DFT results

When the reaction acac* → CH3CCHC(CH3)O* + O* on Al/Cu-terminated η2-CuAl(001) (axes b < c < a) (acac: acetylacetonate) is calculated with harmonic transition-state theory on rev-vdW-DF2 (remark: this method missed its lab check on barriers), the log10 of the forward rate coefficient in s⁻¹ at 200 °C is 8.9, the log10 of the forward rate coefficient in s⁻¹ at 300 °C is 9.3, the log10 of the forward rate coefficient in s⁻¹ at 400 °C is 9.7 and the log10 of the backward rate constant in site⁻¹ s⁻¹ at 300 °C and unit coverages is 5.4.

When Ir(CH2CHCH)(CO)3(ads) → Ir(CO)3(ads) + CH2CHCH(ads) on Ir(100) is calculated with harmonic transition-state theory on optB88-vdW//rev-vdW-DF2 (remark: the same calculation in rev-vdW-DF2 missed its lab check on barriers), the log10 of the forward rate coefficient in s⁻¹ at 200 °C is 11.3, the log10 of the forward rate coefficient in s⁻¹ at 300 °C is 11.6, the log10 of the forward rate coefficient in s⁻¹ at 400 °C is 11.8 and the log10 of the backward rate constant in site⁻¹ s⁻¹ at 300 °C and unit coverages is 8.3.

When the reaction RuCl2(CO)3* + Al* → RuCl(CO)3* + AlCl* on Ru(0001) precovered with 13.2 Al per nm² (1.59 nm² cell) is calculated with harmonic transition-state theory on rev-vdW-DF2 (remark: this method missed its lab check on clean surfaces' barriers; an adsorbed state may be short-lived; it may split as it lands; the surface itself rearranges; the search may have missed a lower arrangement of the layer; only an estimate, as no saddle converged; may be too fast, as any rise to the separated fragments isn't counted), the log10 of the forward reaction rate per site in s⁻¹ at unit coverages and 200 °C is 11.1, the log10 of the forward reaction rate per site in s⁻¹ at unit coverages and 300 °C is 11.6 and the log10 of the forward reaction rate per site in s⁻¹ at unit coverages and 400 °C is 11.9.

We ran harmonic transition-state theory on r²SCAN+rVV10//rev-vdW-DF2 on the splitting of surface-bound SiH3Cl into adsorbed SiH2Cl and one hydrogen adatom on the silicon-terminated (110) face of Mo3Si precovered with 8.9 chlorine atoms per square nanometer (in-plane cell area 1.35 nm²) (remark: the same calculation in rev-vdW-DF2 missed its lab check on clean surfaces' barriers; the saddle has no imaginary mode on a rigid slab; the layer rearranges into a higher form than its reference, and a lower one may exist; DFT didn't follow the whole path) and found that its log10 of the forward rate coefficient in s⁻¹ at 200 °C is -2.6, its log10 of the forward rate coefficient in s⁻¹ at 300 °C is -0.4, its log10 of the forward rate coefficient in s⁻¹ at 400 °C is 1.2, its log10 of the backward rate constant in site⁻¹ s⁻¹ at 300 °C and unit coverages is 7.6 and its log10 γ (reaction probability per gas-phase collision with the surface, no blocking by the layer, 300 °C) is -12.6.

We ran harmonic transition-state theory on RPBE//rev-vdW-DF2 on the Al(CH3)2 + RuF5 → Al(CH3)2F + RuF4 reaction with all species adsorbed on Al/Ru-terminated RuAl(110) and found that its log10 of the forward reaction rate per site in s⁻¹ at unit coverages and 200 °C is 9.0, its log10 of the forward reaction rate per site in s⁻¹ at unit coverages and 300 °C is 9.5, its log10 of the forward reaction rate per site in s⁻¹ at unit coverages and 400 °C is 9.9 and its log10 of the backward rate constant in site⁻¹ s⁻¹ at 300 °C and unit coverages is -2.6.

When the reaction SiH4* → SiH3* + H* on Rh(111) precovered with 1.3 hfac per nm² (1.57 nm² cell, hfac: hexafluoroacetylacetonate) is calculated with harmonic transition-state theory on optB88-vdW//rev-vdW-DF2 (remark: the same calculation in rev-vdW-DF2 missed its lab check on clean surfaces' barriers; an adsorbed state may be short-lived; only a state on top of the layer, and a chemisorbed one may have been missed; it may split as it lands; no saddle, as the path falls straight to the products; further bonds break past the saddle), the log10 of the forward rate coefficient in s⁻¹ at 200 °C is 12.7, the log10 of the forward rate coefficient in s⁻¹ at 300 °C is 12.7 and the log10 of the forward rate coefficient in s⁻¹ at 400 °C is 12.7.

We ran harmonic transition-state theory on r²SCAN+rVV10//rev-vdW-DF2 on the reaction CoCp(CO)2* → Co(cyclo[CCHCHCHCH])(CO)2* + H* on Si-terminated CoSi2(111) precovered with 2.0 (Cp) per nm² (in-plane cell area 1.49 nm²) (remark: the same calculation in rev-vdW-DF2 missed its lab check on clean surfaces' barriers; the layer rearranges into a higher form than its reference, and a lower one may exist; the search may have missed a lower arrangement of the layer; may be too fast, as any rise to the separated fragments isn't counted) and found that its log10 of the forward rate coefficient in s⁻¹ at 200 °C is 1.6, its log10 of the forward rate coefficient in s⁻¹ at 300 °C is 3.5, its log10 of the forward rate coefficient in s⁻¹ at 400 °C is 4.9 and its log10 γ (reaction probability per gas-phase collision with the surface, no blocking by the layer, 300 °C) is -3.8.

We ran harmonic transition-state theory on optB88-vdW//rev-vdW-DF2 on the reaction Cu(acac)2* → Cu(acac)* + acac* on Al-terminated θ-CuAl2(001) (acac: acetylacetonate) (remark: the same calculation in rev-vdW-DF2 missed its lab check on barriers; the surface itself rearranges; the saddle has no imaginary mode on a rigid slab; it probably has a faster way to split; an earlier saddle may be higher) and found that its log10 of the forward rate coefficient in s⁻¹ at 200 °C is 8.2, its log10 of the forward rate coefficient in s⁻¹ at 300 °C is 9.0 and its log10 of the forward rate coefficient in s⁻¹ at 400 °C is 9.6.

We ran harmonic transition-state theory on RPBE//rev-vdW-DF2 on CH3CH2I* decomposition to C2H5* + I* over Mo(110) in the presence of coadsorbed ethylcyclopentadienyl (EtCp) at 2.3 nm⁻² (in-plane cell area 1.75 nm²) (remark: the barrier may be too high, as the path starts above the reactants' lowest state; the barrier may be too low, as DFT didn't follow the whole path; the reactant is unbound in this method, so this means little) and found that its log10 of the forward rate coefficient in s⁻¹ at 200 °C is 7.6, its log10 of the forward rate coefficient in s⁻¹ at 300 °C is 8.6 and its log10 of the forward rate coefficient in s⁻¹ at 400 °C is 9.3.

We ran harmonic transition-state theory on optB88-vdW//rev-vdW-DF2 on the reaction SiH3N(CH3)2* → N(CH3)2* + SiH3* on Si-terminated PtSi(011) (axes b < a < c) precovered with 5.1 F per nm² (1.58 nm² cell) (remark: the same calculation in rev-vdW-DF2 missed its lab check on clean surfaces' barriers; the surface itself rearranges; the layer rearranges into a higher form than its reference, and a lower one may exist; may be too fast, as any rise to the separated fragments isn't counted) and found that its log10 of the forward rate coefficient in s⁻¹ at 200 °C is 2.3, its log10 of the forward rate coefficient in s⁻¹ at 300 °C is 3.9 and its log10 of the forward rate coefficient in s⁻¹ at 400 °C is 5.1.

When the reaction CH2CO* → CH2C* + O* on Ni/Si-terminated NiSi(010) (axes b < a < c) is calculated with harmonic transition-state theory on rev-vdW-DF2 (remark: this method missed its lab check on barriers), the log10 of the forward rate coefficient in s⁻¹ at 200 °C is -2.1, the log10 of the forward rate coefficient in s⁻¹ at 300 °C is 0.6, the log10 of the forward rate coefficient in s⁻¹ at 400 °C is 2.5, the log10 of the backward rate constant in site⁻¹ s⁻¹ at 300 °C and unit coverages is -7.1 and the log10 γ at 300 °C, γ = reaction probability per gas-surface collision is 0.0.

We ran harmonic transition-state theory on RPBE//rev-vdW-DF2 on Rh(CH2CHCH2)(CO)2* → Rh(CH2CHCH)(CO)2* + H* on Al/Rh-terminated RhAl(110) with 7.9 H/nm² preadsorbed (in-plane cell area 1.01 nm²) (remark: may be too fast, as any rise to the separated fragments isn't counted) and found that its log10 of the forward rate coefficient in s⁻¹ at 200 °C is -6.5, its log10 of the forward rate coefficient in s⁻¹ at 300 °C is -3.0, its log10 of the forward rate coefficient in s⁻¹ at 400 °C is -0.6 and its log10 γ (reaction probability per gas-phase collision with the surface, no blocking by the layer, 300 °C) is -16.8.